Pd7Sn4Pb4 (Pm) by PET-MAD-S 1.6 (machine-learned potential) -> shear modulus (Hill average) 25.35 GPa, Young's modulus (Hill average) 68.91 GPa, highest zone-centre vibration of the computed cell 188.5 cm⁻¹, energy of mixing from Pd7Sn8 and Pd7Pb8 in the P2/m structure 8.055 meV/atom, Poisson's ratio (Hill average) 0.359, longitudinal speed of sound in a polycrystal 3.291 km/s
TiNbCo2Cu (Pmc21) by PET-OMat-S (machine-learned potential) -> shear modulus (Hill average) 53.20 GPa, Young's modulus (Hill average) 144.1 GPa, highest zone-centre vibration of the computed cell 290.4 cm⁻¹, Poisson's ratio (Hill average) 0.354, longitudinal speed of sound in a polycrystal 5.510 km/s, transverse speed of sound in a polycrystal 2.618 km/s
Pd2Au3In (Fddd) by MACE-MPA-0 (machine-learned potential) -> shear modulus (Hill average) 28.56 GPa, Young's modulus (Hill average) 79.67 GPa, Poisson's ratio (Hill average) 0.395
Nb8Mo (I4/mmm) by PET-MAD-S 1.6 (machine-learned potential) -> shear modulus (Hill average) 20.89 GPa, Young's modulus (Hill average) 59.07 GPa, elastic constant C11 162.3 GPa, elastic constant C12 91.42 GPa, elastic constant C13 88.01 GPa, elastic constant C33 170.3 GPa
Mg2Cd2ZnS3Se2 (Cm) by PET-OMAD-S (machine-learned potential) -> shear modulus (Hill average) 18.01 GPa, Young's modulus (Hill average) 48.80 GPa, highest zone-centre vibration of the computed cell 352.5 cm⁻¹, energy of mixing from Cd4ZnS3Se2 and Mg4ZnS3Se2 in the Cm structure 3.158 meV/atom, Poisson's ratio (Hill average) 0.355, longitudinal speed of sound in a polycrystal 4.415 km/s
Lu5ScSe4S4 (P1) by MACE-MPA-0 (machine-learned potential) -> shear modulus (Hill average) 34.44 GPa, Young's modulus (Hill average) 83.51 GPa, highest zone-centre vibration of the computed cell 276.5 cm⁻¹, energy of mixing from Sc3Se2S2 and Lu3Se2S2 in the C2/m structure 0.811 meV/atom, Poisson's ratio (Hill average) 0.212, longitudinal speed of sound in a polycrystal 3.718 km/s
Zr2WMo3 (R-3m) by PET-OMat-S (machine-learned potential) -> shear modulus (Hill average) 61.23 GPa, Young's modulus (Hill average) 165.6 GPa, elastic constant C11 269.5 GPa, elastic constant C12 145.3 GPa, elastic constant C13 140.8 GPa, elastic constant C33 287.7 GPa
Bi6O8ICl (I4/mmm) by MACE-MPA-0 (machine-learned potential) -> shear modulus (Hill average) 26.53 GPa, Young's modulus (Hill average) 70.47 GPa, highest zone-centre vibration of the computed cell 507.3 cm⁻¹, energy of mixing from Bi3O4I and Bi3O4Cl in the P4/mmm structure 6.830 meV/atom, Poisson's ratio (Hill average) 0.328, longitudinal speed of sound in a polycrystal 3.524 km/s
Cd2Zn4STe2Se3 (Cm) by PET-OMat-S (machine-learned potential) -> shear modulus (Hill average) 21.00 GPa, Young's modulus (Hill average) 54.95 GPa, highest zone-centre vibration of the computed cell 278.8 cm⁻¹, energy of mixing from Cd2Zn4STe5 and Cd2Zn4SSe5 in the Cm structure 3.156 meV/atom, Poisson's ratio (Hill average) 0.308, longitudinal speed of sound in a polycrystal 3.822 km/s
Sn3Si5 (P3m1) by PET-MAD-S 1.6 (machine-learned potential) -> shear modulus (Hill average) 30.49 GPa, Young's modulus (Hill average) 78.76 GPa, elastic constant C11 103.7 GPa, elastic constant C12 40.61 GPa, elastic constant C13 35.51 GPa, elastic constant C33 139.1 GPa
AuCuSi (F-43m) by SevenNet-0 (machine-learned potential) -> shear modulus (Hill average) 10.56 GPa, Young's modulus (Hill average) 30.66 GPa, elastic constant C11 108.5 GPa, elastic constant C12 102.8 GPa, elastic constant C44 23.31 GPa, Poisson's ratio (Hill average) 0.451
TaMo2CN2 (P-6m2) by SevenNet-0 (machine-learned potential) -> shear modulus (Hill average) 125.8 GPa, Young's modulus (Hill average) 341.0 GPa, elastic constant C11 537.2 GPa, elastic constant C12 298.4 GPa, elastic constant C13 268.3 GPa, elastic constant C33 848.8 GPa
Cu4MnTe3Se (Cm) by PET-OMat-S (machine-learned potential) -> shear modulus (Hill average) 17.11 GPa, Young's modulus (Hill average) 46.36 GPa, highest zone-centre vibration of the computed cell 218.7 cm⁻¹, energy of mixing from Cu4MnSe4 and Cu4MnTe4 in the I-42m structure 3.513 meV/atom, Poisson's ratio (Hill average) 0.355, longitudinal speed of sound in a polycrystal 3.478 km/s
In4GaAs2Sb3 (I-4m2) by GGA-PBEsol -> shear modulus (Hill average) 22.46 GPa, Young's modulus (Hill average) 58.36 GPa, elastic constant C11 81.05 GPa, elastic constant C12 27.05 GPa, elastic constant C13 38.18 GPa, elastic constant C33 66.71 GPa
ScAl2Si2 (P-3m1) by PET-OMAD-S (machine-learned potential) -> shear modulus (Hill average) 41.76 GPa, Young's modulus (Hill average) 107.4 GPa, elastic constant C11 131.2 GPa, elastic constant C12 65.60 GPa, elastic constant C13 55.88 GPa, elastic constant C33 137.2 GPa
Cs4KAu5 (P4/mmm) by GGA-PBEsol -> shear modulus (Hill average) 8.73 GPa, Young's modulus (Hill average) 22.06 GPa, elastic constant C11 23.81 GPa, elastic constant C12 11.85 GPa, elastic constant C13 10.86 GPa
Mg2Ge2SbAs2P (C2) by PET-OMAD-S (machine-learned potential) -> shear modulus (Hill average) 21.94 GPa, Young's modulus (Hill average) 57.88 GPa, highest zone-centre vibration of the computed cell 353.4 cm⁻¹, energy of mixing from MgGeSbAs and MgGeAsP in the I212121 structure -0.682 meV/atom, Poisson's ratio (Hill average) 0.319, longitudinal speed of sound in a polycrystal 4.504 km/s
Ag2CuAl2 (Imm2) by PET-OMat-S (machine-learned potential) (remark: doubtful: it relaxed to a cell whose proportions differ from the given one's by over 8%) -> shear modulus (Hill average) 33.29 GPa, Young's modulus (Hill average) 89.40 GPa, Poisson's ratio (Hill average) 0.343, longitudinal speed of sound in a polycrystal 4.452 km/s, transverse speed of sound in a polycrystal 2.178 km/s, elastic Debye temperature 290.4 K
Tl2S2Te (Cmc21) by PET-MAD-S 1.6 (machine-learned potential) -> shear modulus (Hill average) 7.24 GPa, Young's modulus (Hill average) 19.69 GPa, Poisson's ratio (Hill average) 0.359, longitudinal speed of sound in a polycrystal 2.205 km/s, transverse speed of sound in a polycrystal 1.034 km/s, elastic Debye temperature 112.2 K
Co7Ag5Cu2 (P3m1) by SevenNet-l3i5 (machine-learned potential) -> shear modulus (Hill average) 40.40 GPa, Young's modulus (Hill average) 110.7 GPa, elastic constant C11 216.8 GPa, elastic constant C12 140.9 GPa, elastic constant C13 87.31 GPa, elastic constant C33 219.0 GPa
ScAgAs2 (P4/nmm) by PET-OMat-S (machine-learned potential) -> shear modulus (Hill average) 38.77 GPa, Young's modulus (Hill average) 101.0 GPa, elastic constant C11 142.5 GPa, elastic constant C12 84.21 GPa, elastic constant C13 56.37 GPa, elastic constant C33 105.7 GPa
GaPOS3 (P1) by GGA-PBEsol -> shear modulus (Hill average) 18.40 GPa, Young's modulus (Hill average) 44.51 GPa, Poisson's ratio (Hill average) 0.210
Al3GaAs4 (P-43m) by PET-MAD-S 1.6 (machine-learned potential) -> shear modulus (Hill average) 39.88 GPa, Young's modulus (Hill average) 99.79 GPa, elastic constant C11 102.6 GPa, elastic constant C12 48.92 GPa, elastic constant C44 51.98 GPa, Poisson's ratio (Hill average) 0.251
MgRh6SiAs3 (P-6m2) by PET-OMAD-S (machine-learned potential) -> shear modulus (Hill average) 61.46 GPa, Young's modulus (Hill average) 166.4 GPa, elastic constant C11 291.3 GPa, elastic constant C12 147.1 GPa, elastic constant C13 149.0 GPa, elastic constant C33 239.0 GPa
Nb5Te4 (I4/m) by MACE-MPA-0 (machine-learned potential) -> shear modulus (Hill average) 36.45 GPa, Young's modulus (Hill average) 97.02 GPa, elastic constant C11 130.6 GPa, elastic constant C12 109.4 GPa, elastic constant C13 61.84 GPa, elastic constant C33 139.2 GPa
tetragonal scheelite BiVO4 (I41/a) by r²SCAN -> shear modulus (Hill average) 47.22 GPa, Young's modulus (Hill average) 127.4 GPa, elastic constant C11 208.4 GPa, elastic constant C12 133.2 GPa, elastic constant C13 101.6 GPa, elastic constant C33 185.8 GPa
Mn4GaAl (Cmmm) by SevenNet-l3i5 (machine-learned potential) (remark: doubtful: it relaxed to a cell whose proportions differ from the given one's by over 8%) -> shear modulus (Hill average) 62.01 GPa, Young's modulus (Hill average) 158.7 GPa, Poisson's ratio (Hill average) 0.279, longitudinal speed of sound in a polycrystal 5.312 km/s, transverse speed of sound in a polycrystal 2.939 km/s, elastic Debye temperature 423.5 K
Ga5AlP5Sb (Pmm2) by DFT-LDA -> shear modulus (Hill average) 49.59 GPa, Young's modulus (Hill average) 123.9 GPa, Poisson's ratio (Hill average) 0.249, Vickers hardness (empirical estimate) 7.488 GPa
Y2Fe2Ga (P2/m) by PET-OMat-S (machine-learned potential) -> shear modulus (Hill average) 31.83 GPa, Young's modulus (Hill average) 84.14 GPa, Poisson's ratio (Hill average) 0.322, longitudinal speed of sound in a polycrystal 4.454 km/s, transverse speed of sound in a polycrystal 2.285 km/s, elastic Debye temperature 282.8 K
Au4Ag3 (Immm) by PET-OMAD-S (machine-learned potential) -> shear modulus (Hill average) 34.37 GPa, Young's modulus (Hill average) 95.14 GPa, Poisson's ratio (Hill average) 0.384, longitudinal speed of sound in a polycrystal 3.410 km/s, transverse speed of sound in a polycrystal 1.480 km/s, elastic Debye temperature 194.3 K
Cd2BiSbO6 (R3) by HSE -> shear modulus (Hill average) 41.28 GPa, Young's modulus (Hill average) 111.1 GPa, elastic constant C11 222.5 GPa, elastic constant C12 129.1 GPa, elastic constant C13 72.08 GPa, elastic constant C33 143.6 GPa
t-lanthanum niobate by SevenNet-l3i5 (machine-learned potential) (remark: doubtful: the cell is unstable against strain in DFT) -> shear modulus (Hill average) 20.26 GPa, Young's modulus (Hill average) 57.14 GPa, elastic constant C11 169.5 GPa, elastic constant C12 103.4 GPa, elastic constant C13 68.54 GPa, elastic constant C33 144.3 GPa